Calculated properties

tetragonal strontium titanate, point defect Au_Ti, charge -3, atom: Sr with 10 O at 2.54 to 3.13 Å and 1 Au at 2.89 Å, 2.9 Å from the defect
functional: r²SCAN ΔSCF
remark: such values missed their lab check, which had only other elements
core-level Sr 3d binding-energy shift (relative to the perfect crystal): -0.38 eV
initial-state part of the Sr 3d shift (relative to the perfect crystal): -0.19 eV
final-state (screening) part of the Sr 3d shift (relative to the perfect crystal): -0.19 eV

zirconia (No. 14), baddeleyite structure, a < b < c, β = 99°, (110)[001] shear, all other stress components relaxed
functional: r2SCAN
stiffness of the softest long-wavelength acoustic wave (at 12.2% shear strain): 29.6 GPa